1. BaSr2Cl6 in P-6: rSCAN (remark: doubtful: it includes the strain energy of another functional's geometry) energy relative to the composition-weighted average of BaCl2 and SrCl2 in their P-62m forms -0.490 meV atom⁻¹